When Fm-3m Al(100) on R-3m AgInO2(01-12) is calculated with r2SCAN+rVV10, the minimum distance across the interface d_min is 1.74 Å and the interface dipole barrier is 0.0375 eV.
When a film of CdSnAs₂ (101) (I-42d) on ScPdSb (110) (F-43m) is calculated with r2SCAN+rVV10 with HSE06 band edges, the VBM of CdSnAs₂ relative to ScPdSb is -0.478 eV and the CBM of CdSnAs₂ relative to ScPdSb is -0.686 eV.
When the BeAl₂O₄ (100) (olivine type)/Bi (0001) interface is calculated with r2SCAN+rVV10 with HSE06 band edges, the electron injection barrier is 5.17 eV.
We ran r2SCAN+rVV10 with HSE06 band edges on a film of CdP₂ (010) (Pna2₁) on Al₂O₃ (01-12) (R-3c), lattice match 2 and found that its VBM of CdP₂ relative to Al₂O₃ is 3.80 eV and its CBM of CdP₂ relative to Al₂O₃ is -2.28 eV.
We ran r2SCAN with HSE06 band edges on a-ZrO₂ covered by NiTa (remark: a learned potential made the glass; doubtful) and found that its hole injection barrier is 3.93 eV.
We ran r2SCAN+rVV10 with HSE06 band edges on a film of NiSi₃P₄ (102) (I-42m) on HfO₂ (100) (P4₂/nmc) and found that its VBM of NiSi₃P₄ relative to HfO₂ is 4.88 eV and its CBM of NiSi₃P₄ relative to HfO₂ is -0.516 eV.
When a film of Al₄CO₄ (110) (Cmc2₁) on ZnTiO₃ (0001) (R-3) is calculated with r2SCAN+rVV10 with HSE06 band edges, the VBM of Al₄CO₄ relative to ZnTiO₃ is 0.923 eV and the CBM of Al₄CO₄ relative to ZnTiO₃ is 1.37 eV.
When a film of Nb₅Si₃ (100) (I4/mcm) on ZnO₂H₂ (101) (P2₁2₁2₁) is calculated with r2SCAN+rVV10, the minimum distance across the interface d_min is 2.09 Å and the interface dipole barrier is 0.0705 eV.
We ran HSE06+SOC on InSb0.125As0.875/InAs0.1875P0.5Sb0.3125 grown on InSb0.125As0.875(001) and found that its CBM of InAs0.1875P0.5Sb0.3125 relative to InSb0.125As0.875 is 0.332 eV, its VBM of InSb0.125As0.875 relative to InAs0.1875P0.5Sb0.3125 is 0.0257 eV, its calculated E_g(InSb0.125As0.875) is 0.130 eV and its calculated E_g(InAs₀.₁₈₇₅P₀.₅Sb₀.₃₁₂₅) is 0.488 eV.
When Fm-3m TiC(100) on P63/mmc MnTe(11-20) is calculated with r2SCAN+rVV10, the minimum distance across the interface d_min is 2.06 Å and the interface dipole barrier is 0.116 eV.
When a film of InSb (110) (F-43m) on Ba₂ZrS₄ (001) (I4/mmm) is calculated with r2SCAN+rVV10, the work of separation is 0.314 J m-2, the minimum distance across the interface d_min is 2.47 Å and the interface dipole barrier is 0.816 eV.
We ran r2SCAN+rVV10 with HSE06 band edges on a film of ZnTe (110) (F-43m) on Ga₄GeO₈ (001) (C2/m) and found that its VBM of ZnTe relative to Ga₄GeO₈ is 3.16 eV and its CBM of ZnTe relative to Ga₄GeO₈ is 0.944 eV.